DFT results

| crystal | symmetry | case | functional | result |
|---|---|---|---|---|
| CuZn$_{2}$GaTe$_{4}$ | I$\bar{4}$ | - | r2SCAN | volume 27.9 Å³/atom |
| BaPtGe | P2$_{1}$3 | (100) slab | r2SCAN | surface energy 0.95 J/m2 |